DFT results

compound, case, method, remark, result
nitrogen substituting for oxygen in amorphous indium zinc oxide with In:Zn = 1:3, O site originally coordinated by two Zn at 1.99 and 2.02 Å and two In at 2.13 and 2.30 Å, DD-PBE0, "a learned potential made the glass; not checked against measurements, and a related check on crystals missed; a single hole may be bound too weakly; one site in one model", effective correlation energy U -0.03 eV
interstitial oxygen in amorphous InGaZnO4, "at a site where it rests at charge 0 as a peroxide ion, with O bonded to Ga at 1.94 Å, Ga at 2.32 Å, and O bonded to Ga at 1.89 Å, Zn at 2.27 Å, Zn at 2.36 Å", HISS, "a learned potential made the glass; not checked against measurements, and a related check on crystals missed; a single hole may be bound too weakly; one site in one model", effective correlation energy U -1.42 eV
N on O's site in amorphous In-Ga oxide (In:Ga = 3:1), "at an O site originally bonded to Ga at 1.85 Å, In at 2.17 Å, In at 2.31 Å, In at 2.32 Å", HSE, "a learned potential made the glass; not checked against measurements, and a related check on crystals missed; a single hole may be bound too weakly; one site in one model; includes a lasting rearrangement of the glass", effective correlation energy U -0.24 eV
single O2 molecule in an interstitial position in amorphous 2:1 Ga-Zn oxide, "site bordering a void, geometry at charge 0: spin-triplet O2, both O atoms without metal bonds", r²SCAN, "a learned potential made the glass; not checked against measurements, and a related check on crystals missed; one site in one model", effective correlation energy U 0.34 eV
nitrogen substituting for oxygen in amorphous indium gallium oxide with In:Ga = 1:2, at the oxygen site bound to gallium at 1.94 and 1.97 Å and to indium at 2.19 Å before defect formation, DD-PBE0, "a learned potential made the glass; not checked against measurements, and a related check on crystals missed; a single hole may be bound too weakly; one site in one model", effective correlation energy U 0.49 eV
oxygen vacancy near the a-SiO2/β-Ga2O3(-201) interface, "within a-SiO2, 1.4 Å beyond interface 1, first shell of 2 Si", r²SCAN, one site in one model; not converged with the cell's size; the same calculation in HSE06 missed its lab check, effective correlation energy U (charge +1) -1.24 eV
N_O in amorphous In-Ga-Zn-O (In:Ga:Zn = 1:1:2), "local environment of the original O: Zn–O 1.94 and 2.00 Å, In–O 2.12 Å, Ga–O 2.14 Å", DD-PBE0, "a learned potential made the glass; not checked against measurements, and a related check on crystals missed; a single hole may be bound too weakly; one site in one model", effective correlation energy U 0.02 eV
N_O in amorphous In-Ga-Zn-O (In:Ga:Zn = 2:3:1), "original local environment of the O site: 1 Ga at 1.91 Å, 2 Zn at 1.95 and 1.98 Å, 1 In at 2.20 Å", HSE, "a learned potential made the glass; not checked against measurements, and a related check on crystals missed; a single hole may be bound too weakly; one site in one model; includes a lasting rearrangement of the glass", effective correlation energy U -0.74 eV
N on O's site in amorphous Ga2O3, "at an O site originally bonded to Ga at 1.86 Å, Ga at 1.89 Å, Ga at 1.96 Å", r²SCAN, "a learned potential made the glass; not checked against measurements, and a related check on crystals missed; a single hole may be bound too weakly; one site in one model", effective correlation energy U 0.73 eV
interstitial C near the interface of SiO2 on the polar faces of 4H-SiC, "6.8 Å into the 4H-SiC from interface 1, the Si face, (0001), of 4H-SiC against SiO2, bonded to 1 C + 2 Si at charge +2, bonded to 1 C + 3 Si at charge -2", TASK, one site in one model; a lower state of another sort isn't counted; the same calculation in HSE06 missed its lab check, effective correlation energy U (charge +1) 0.58 eV
extra O atom at an interstitial site near the SiO2/Si3N4 interface, "on the a-Si3N4 side, 0.5 Å from interface 1, bonds to Si: 2 at charge +1, 2 at charge -2", r²SCAN, one site in one model; the defect moves or rebonds away from this site; its depth differs with its charge; the same calculation in HSE06 missed its lab check, effective correlation energy U (charge 0) 0.96 eV; effective correlation energy U (charge -1) 0.56 eV
O2_i molecule in a-In-Ga-Zn-O at an In:Ga:Zn atomic ratio of 4:2:3, "at a site beside a void where it rests at charge 0 as a triplet O2 molecule, with O bonded to In at 2.51 Å, In at 2.64 Å, and O bonded to no metal", HSE06 (relaxed in HSE06), "a learned potential made the glass; not checked against measurements, and a related check on crystals missed; one site in one model", effective correlation energy U 0.51 eV
a Si dangling bond (backed by two Si and one O) near the interface of Al-doped HfO2/SiO2 on Si(001), "0.5 Å into the Si from interface 4, the lower (001) face of Si against SiO2", r²SCAN, one site in one model; the same calculation in HSE06 failed its lab check, effective correlation energy U (charge 0) 0.83 eV
N on O's site in amorphous In-Zn oxide (In:Zn = 1:5), "at an O site originally bonded to Zn at 2.00 Å, Zn at 2.11 Å, In at 2.15 Å, In at 2.21 Å", r²SCAN, "a learned potential made the glass; not checked against measurements, and a related check on crystals missed; a single hole may be bound too weakly; one site in one model", effective correlation energy U -0.01 eV
an As vacancy near the interface of Al2O3 on cation-terminated In0.5Ga0.5As(001), "4.8 Å into the In0.5Ga0.5As from interface 2, the lower cation-terminated (001) face of In0.5Ga0.5As against Al2O3, at a site bonded to 2 Ga + 2 In", r²SCAN, one site in one model; the same calculation in HSE06 missed its lab check, effective correlation energy U (charge +2) -0.57 eV; effective correlation energy U (charge +1) 1.15 eV; effective correlation energy U (charge 0) -0.19 eV
O2_i molecule in a-In-Ga-Zn-O at an In:Ga:Zn atomic ratio of 1:4:1, "site next to a void, relaxing at q = 0 to triplet O2 with one O–In bond of 2.62 Å and no metal bond on the other O", HSE, "a learned potential made the glass; not checked against measurements, and a related check on crystals missed; one site in one model; includes a lasting rearrangement of the glass", effective correlation energy U 0.44 eV
oxygen interstitial near the heterointerface of an amorphous HfO2 film on amorphous In3GaZn2O8, "z = 5.9 Å into a-HfO2 (z = 0 at interface 1), bonding neighbors: q = +2, 2 Hf + 1 O, and q = -2, 3 Hf", HSE, one site in one model; includes a wider rearrangement of the stack; the defect moves or rebonds away from this site; not converged with the cell's size; this method missed its lab check, effective correlation energy U (charge +1) -3.49 eV; effective correlation energy U (charge -1) -0.60 eV
Si vacancy near the interface of SiO2 on Si(001) under 1.5% biaxial tension, "7.6 Å into Si from interface 1, 4-fold Si-coordinated site", HISS, one site in one model; the same calculation in HSE06 missed its lab check, effective correlation energy U (charge +1) 0.63 eV; effective correlation energy U (charge 0) 0.34 eV
oxygen vacancy near the a-HfO2/a-InGa3Zn2O8 interface, "4.1 Å from interface 1 in a-InGa3Zn2O8, coordinated by 1 Ga and 2 In", TASK, one site in one model; a nearby site is lower; a lower structure may be missing; the same calculation in HSE06 missed its lab check, effective correlation energy U (charge +1) -0.73 eV
hydrogen interstitial near the heterointerface of an amorphous Hf0.5Zr0.5O2 film on amorphous SiO2, "d = 4.5 Å from interface 1 into a-Hf0.5Zr0.5O2, bonding: 1 O (q = +2), 1 Hf + 1 Zr (q = -2)", r²SCAN, "one site in one model; the H stays a proton, with its electrons on the stack's own atoms; its depth differs with its charge; the same calculation in HSE06 missed its lab check", effective correlation energy U (charge 0) -2.75 eV; effective correlation energy U (charge -1) 2.64 eV
interface-adjacent H interstitial in the Al2O3/GaN(0001) heterostructure, "5.1 Å into GaN from interface 2, N face (000-1) of GaN against Al2O3, bonded to 1 N at charge +1 and to 3 Ga at charge -1", r²SCAN, one site in one model; the same calculation in HSE06 missed its lab check, effective correlation energy U (charge 0) -1.79 eV
N on O's site in amorphous In-Ga-Zn oxide (In:Ga:Zn = 10:1:1), "at an O site originally bonded to Ga at 1.86 Å, In at 2.18 Å, In at 2.24 Å, In at 2.28 Å", DD-PBE0, "a learned potential made the glass; not checked against measurements, and a related check on crystals missed; a single hole may be bound too weakly; one site in one model", effective correlation energy U -0.69 eV
O interstitial in 3:2:1 (In:Ga:Zn) amorphous In-Ga-Zn oxide, "at a site where it rests at charge 0 as a peroxide ion, with O bonded to Ga at 1.97 Å, Ga at 2.02 Å, Zn at 2.15 Å, and O bonded to In at 2.18 Å, Zn at 2.24 Å", HISS, "a learned potential made the glass; not checked against measurements, and a related check on crystals missed; a single hole may be bound too weakly; one site in one model", effective correlation energy U -1.29 eV
hydrogen interstitial near the heterointerface of an amorphous Al2O3 film on amorphous InGaZnO4, "on the a-Al2O3 side, 0.1 Å from interface 2, bonds: 1 O at charge +1, 1 Ga at charge -1", TASK, "one site in one model; the H stays a proton, with its electrons on the stack's own atoms; its depth differs with its charge; the same calculation in HSE06 missed its lab check", effective correlation energy U (charge 0) -3.02 eV